Simulation summary

[r²SCAN+U] CdNiRhF6 in P-31c: formation energy from the elements = -2.02 eV atom⁻¹
[r²SCAN+rVV10] C10H8O2 in P2_1: formation energy from the elements = -0.20 eV atom⁻¹
[r2SCAN meta-GGA] TlPuVO6 in C2: formation energy from the elements = -2.36 eV atom⁻¹
[r²SCAN+U] La3Fe2Cr2CmO12 in Pmm2: formation energy from the elements = -2.94 eV atom⁻¹
[r2SCAN meta-GGA] Rb5Li6B11O22 in C2: formation energy from the elements = -2.50 eV atom⁻¹
[r2SCAN meta-GGA] EuV2PoO8 in I-4m2: formation energy from the elements = -2.42 eV atom⁻¹
[r2SCAN meta-GGA] La4NiIr in C2/m: formation energy from the elements = -0.42 eV atom⁻¹
[r²SCAN+rVV10] RbAgPuCl6 in P-31c: formation energy from the elements = -1.86 eV atom⁻¹
[r2SCAN meta-GGA] CaYPt2Ga4 in Amm2: formation energy from the elements = -0.93 eV atom⁻¹
[r2SCAN meta-GGA] Y4PtZn in F-43m: formation energy from the elements = -0.61 eV atom⁻¹
[r2SCAN meta-GGA] CaAg6Ga4 in P-6m2: formation energy from the elements = -0.12 eV atom⁻¹
[r²SCAN+rVV10] C11H13N3O8 in P-1: formation energy from the elements = -0.54 eV atom⁻¹
[r²SCAN+rVV10] CeCuBr6 in C2/m: formation energy from the elements = -1.19 eV atom⁻¹
[r²SCAN+rVV10] BaBi2Sb in P4/mmm: formation energy from the elements = -0.55 eV atom⁻¹
[r2SCAN meta-GGA] CuAu2Zn8 in C2/m: formation energy from the elements = -0.11 eV atom⁻¹
[r2SCAN meta-GGA] CaYAgZn in P4mm: formation energy from the elements = -0.31 eV atom⁻¹
[r2SCAN meta-GGA] Ti3CoPt in P2_1/m: formation energy from the elements = -0.53 eV atom⁻¹
[r2SCAN meta-GGA] Eu2CuN2 in I4/mmm: formation energy from the elements = -0.94 eV atom⁻¹
[r²SCAN+rVV10] Fr2LiAmI6 in Fm-3m: formation energy from the elements = -1.54 eV atom⁻¹
[r2SCAN meta-GGA] ScAuAl in Pnma: formation energy from the elements = -0.82 eV atom⁻¹
[r2SCAN meta-GGA] LaAu3Al4 in P4/mmm: formation energy from the elements = -0.70 eV atom⁻¹
[r²SCAN+rVV10] Ba3Ge4P6 in P2_1/m: formation energy from the elements = -0.71 eV atom⁻¹
[r2SCAN meta-GGA] CrNi9Sn2 in P4/mmm: formation energy from the elements = -0.06 eV atom⁻¹
[r2SCAN meta-GGA] Pb4EuSb3O13 in Cm: formation energy from the elements = -1.71 eV atom⁻¹
[r²SCAN+U+rVV10] RbCrI3 in C2/c: formation energy from the elements = -1.02 eV atom⁻¹
[r2SCAN meta-GGA] Ag2IrO5 in C2/c: formation energy from the elements = -0.38 eV atom⁻¹
[r2SCAN meta-GGA] V3Mn2Fe in P4/mmm: formation energy from the elements = -0.18 eV atom⁻¹
[r2SCAN meta-GGA] ZrPdPt in Cmcm: formation energy from the elements = -0.99 eV atom⁻¹
[r2SCAN meta-GGA] Ni2Ir in Cm: formation energy from the elements = 0.05 eV atom⁻¹
[r2SCAN meta-GGA] Ta7Nb5 in Immm: formation energy from the elements = 0.00 eV atom⁻¹
[r²SCAN+rVV10] NaLiPb2Cl6 in R3: formation energy from the elements = -1.69 eV atom⁻¹
[r2SCAN meta-GGA] NbCrB4 in P6/mmm: formation energy from the elements = -0.57 eV atom⁻¹